crystal, case, functional, remark, result
polar Pca2₁ HfO₂ containing Ba on 3.12% of cation sites together with compensating O-site vacancies on 1.56% of O sites, "(111) film at 0% biaxial strain, one quasi-random Hf31BaO63 cell", r²SCAN, not checked against measurements, "average clamped static dielectric constant 22.0; film k value (static, out-of-plane, fixed strain) 22.2; one third of the trace of the optical dielectric tensor 4.69; ε_aa(0) at fixed strain, a being the long axis 19.8; static dielectric constant along b at fixed strain 23.2; static dielectric constant parallel to the polarization axis c at constant strain 22.9"
a (111) superlattice of perovskite SrTiO3 and CaHfO3, "1 and 1 cation planes in turn, stress-free, space group Pc, pseudocubic axes a ≤ b ≤ c, single domain at 0 K and fixed strain", r²SCAN+rVV10 with PBEsol's Born charges and ε∞, "this method missed its lab check; the cell is polar, so this may be a frozen ferroelectric's response; omits the quantum motion that keeps real SrTiO3 non-polar", average static dielectric constant 47.0; static dielectric constant perpendicular to the layers 46.1; ε_s along a 49.9; b-axis static dielectric constant 45.6; static permittivity ε_c 45.6